DFT results

formula	symmetry	theory	result
La3ScIn2	Cmmm	DFT-r2SCAN	La 5d PDOS per atom integrated over occupied states 2.3; barycentre of the filled part of the La 5d band referenced to the Fermi energy -1.34 eV; La 4f PDOS per atom integrated over occupied states 0.1; barycentre of the filled part of the La 4f band referenced to the Fermi energy -0.72 eV; Sc 3d PDOS per atom integrated over occupied states 1.6; barycentre of the filled part of the Sc 3d band referenced to the Fermi energy -0.75 eV
C11H13NO3	P21, monoclinic	r2SCAN+rVV10	C 2p PDOS per atom integrated over occupied states 2.8; C 2p-band center vs. VBM (occupied states) -4.39 eV; H 1s PDOS per atom integrated over occupied states 0.7; H 1s-band center vs. VBM (occupied states) -5.17 eV; O 2p PDOS per atom integrated over occupied states 4.4; O 2p-band center vs. VBM (occupied states) -3.42 eV
CaPt2GaSn	P4/nmm, tetragonal	DFT-r2SCAN	Sn 5s PDOS per atom integrated over occupied states 1.5; barycentre of the filled part of the Sn 5s band referenced to the Fermi energy -8.07 eV; Sn 5p PDOS per atom integrated over occupied states 3.0; barycentre of the filled part of the Sn 5p band referenced to the Fermi energy -3.61 eV
BaPt2In3	C2/m, monoclinic	DFT-r2SCAN	In 5p PDOS per atom integrated over occupied states 2.2; barycentre of the filled part of the In 5p band referenced to the Fermi energy -3.19 eV
AgCu2CoF8	C2, monoclinic	r2SCAN+U+rVV10	Ag 4d PDOS per atom integrated over occupied states 9.3; Ag 4d-band center vs. VBM (occupied states) -2.76 eV; Cu 3d PDOS per atom integrated over occupied states 9.1; Cu 3d-band center vs. VBM (occupied states) -3.73 eV; Co 3d PDOS per atom integrated over occupied states 7.1; Co 3d-band center vs. VBM (occupied states) -2.13 eV
ammonium tin tribromide (NH4SnBr3)	P21, monoclinic	r2SCAN+rVV10	N 2p PDOS per atom integrated over occupied states 4.2; N 2p-band center vs. VBM (occupied states) -9.23 eV; H 1s PDOS per atom integrated over occupied states 0.5; H 1s-band center vs. VBM (occupied states) -9.23 eV; Sn 5s PDOS per atom integrated over occupied states 2.0; Sn 5s-band center vs. VBM (occupied states) -5.17 eV
LaNb7O12	P21/c, monoclinic	DFT-r2SCAN	La 5d PDOS per atom integrated over occupied states 1.0; La 5d-band center vs. VBM (occupied states) -5.50 eV; La 4f PDOS per atom integrated over occupied states 0.2; La 4f-band center vs. VBM (occupied states) -4.23 eV; Nb 4d PDOS per atom integrated over occupied states 3.2; Nb 4d-band center vs. VBM (occupied states) -3.47 eV
Ba12Au5In	Immm, orthorhombic	DFT-r2SCAN	In 5p PDOS per atom integrated over occupied states 3.5; barycentre of the filled part of the In 5p band referenced to the Fermi energy -0.69 eV
Y2PtSi3	Imm2, orthorhombic	DFT-r2SCAN	Y 4d PDOS per atom integrated over occupied states 2.1; barycentre of the filled part of the Y 4d band referenced to the Fermi energy -2.61 eV; Pt 5d PDOS per atom integrated over occupied states 9.0; barycentre of the filled part of the Pt 5d band referenced to the Fermi energy -4.02 eV; Si 3p PDOS per atom integrated over occupied states 3.0; barycentre of the filled part of the Si 3p band referenced to the Fermi energy -3.66 eV
SrLa3NiCoO8	Pm	r2SCAN+U	Co 3d PDOS per atom integrated over occupied states 7.0; Co 3d-band center vs. VBM (occupied states) -3.40 eV; O 2p PDOS per atom integrated over occupied states 5.0; O 2p-band center vs. VBM (occupied states) -2.62 eV
Au2F5	C2/c, monoclinic	DFT-r2SCAN	Au 5d PDOS per atom integrated over occupied states 8.9; Au 5d-band center vs. VBM (occupied states) -3.55 eV; F 2p PDOS per atom integrated over occupied states 5.5; F 2p-band center vs. VBM (occupied states) -4.51 eV
BaSrCuGa	R3m	r2SCAN+rVV10	Ba 5p PDOS per atom integrated over occupied states 6.0; barycentre of the filled part of the Ba 5p band referenced to the Fermi energy -14.15 eV; Cu 3d PDOS per atom integrated over occupied states 9.8; barycentre of the filled part of the Cu 3d band referenced to the Fermi energy -3.02 eV; Ga 4s PDOS per atom integrated over occupied states 1.6; barycentre of the filled part of the Ga 4s band referenced to the Fermi energy -5.98 eV